DFT results

When InAl2As2Sb (P3m1, #156) is calculated with MS2, the directionally averaged hole effective mass (harmonic mean) is 0.190 m0. When ordered In0.8Al0.2P0.2As0.8 (R3m, #160) (-3% strain along the [11-20] axis, no transverse cell relaxation) is calculated with PET-OMat-S (machine-learned potential), the energy relative to the unstrained structure is 7.709 meV per atom and the stress along the uniaxial loading direction (positive for tension) is -3.043 GPa. When ScBi2SbS6 (P1, #1) (+1.2% uniaxial strain parallel to [001]) is calculated with r2SCAN, the maximum distance from S to its first-shell neighbors is 3.307 Å and the mean lateral strain ε_lat is -0.334 %. When Ti2Ta2Mn (Fmmm, #69) is calculated with r2SCAN, the atomic volume is 16 Å³ per atom.